DFT results

We ran r2SCAN meta-GGA on He bound to the Ti vacancy in TiSi2 in Fddd (10 Si and 4 Ti around the helium atom) and found that its minimum He-Si distance is 2.50 Å, its minimum He-Ti distance is 3.23 Å and its off-center displacement of He from the vacancy at the nearest ideal Ti site is 0.00 Å.